DFT results

| compound | case | functional | remark | result |
|---|---|---|---|---|
| Si dangling bond with mixed Ge/O/Si backbonding near the interface of a HfO$_{2}$/SiO$_{2}$ stack on Si$_{0.5}$Ge$_{0.5}$(001) pseudomorphic to Si | 0.7 Å into the Si0.5Ge0.5 from interface 1, the upper (001) face of Si0.5Ge0.5 against SiO2, total charge 0, reaction: Si• + NH3 → Si-NH2 + H | hybrid DFT (HSE06) | one path at one site in one model; the molecule starts bonded to another atom; the released atom ends up bonded, not free; not checked against measurements | energy of the initial state relative to the neutral dangling bond alone and NH3 in the gas -1.70 eV |
| a Ga dangling bond (backed by three As) near the interface of Al2O3 on In0.5Ga0.5As(110) | 1.2 Å into the In0.5Ga0.5As from interface 1, the upper (110) face of In0.5Ga0.5As against Al2O3, total charge 0, reaction: Ga• + NH3 → Ga-NH2 + H | LC-ωPBE | one path at one site in one model; the dangling bond's spin starts on another atom; the released atom ends up bonded, not free; not checked against measurements | energy of the initial state relative to the neutral dangling bond alone and NH3 in the gas -0.03 eV; energy of the transition state relative to the neutral dangling bond alone and NH3 in the gas 1.26 eV; energy of the final state relative to the neutral dangling bond alone and NH3 in the gas -0.63 eV |